Simulation summary

At the BEEF-vdW, on RPBE's structures level, the (111) face of Ag₇AsAu₈ (I4/mmm) (slab: large) shows an adsorption energy of COOH by BEEF-vdW of -0.12 eV.

According to HSE06+D3, BaGeN₂ (I4̄2d) has a volume of 15 Å³ per atom.

According to r2SCAN, Ta27Se8S4 (C2/m) has a net moment of 0.0 μB per atom.

According to derived from a search for surface states (r2SCAN), Bi₂Ge₂O₇ (C2/m) (remark: may differ on a face or cut of like energy) has a share of the crystal's semilocal gap that the face keeps of 100 %.

At the r2SCAN+rVV10 level, Ca₂GeN₄Si (I4̄) shows a volume of 12 Å³ per atom.

At the r2SCAN+rVV10 level, N₆Pb₂Sr₇V₂ (C2/m) shows a net moment of 0.0 μB per atom.

At the r2SCAN+rVV10 level, Mg3ZnSe4 (Pmn21) shows a shear modulus of 19 GPa and a Young's modulus of 50 GPa.

At the HSE06 level, B₇Ga₂₄N₃₂Nb (P1) (remark: the magnetic order is undecided) shows a largest atomic moment of 0.73 μB.

At the r2SCAN level, BiCu₃Hf₄ (Cmcm) (spin-unpolarized) shows a density of 11.68 g/cm³, a cohesive energy of 5.09 eV/atom and a states at Fermi level of 0.493 per eV per atom.

According to r2SCAN, S₁₆SbTi₉ (P3̄m1) (remark: the magnetic order is undecided) has a largest atomic moment of 0.09 μB, a magnetisation of 0.02 T, a size of the spin polarisation at Fermi level of 10 % and a lead of parallel spins over the best other order of 0.0 meV per magnetic atom.

At the the study of doping limits (r2SCAN, against HSE06's band edges) level, Co2AsP3 (P21) shows a p-type doping limit above the valence-band top of -0.30 eV and a n-type doping limit below the conduction-band bottom of -0.76 eV.

At the r2SCAN level, the (111) face of B₄Re₃ (Cmcm) shows a work function of 5.1 eV.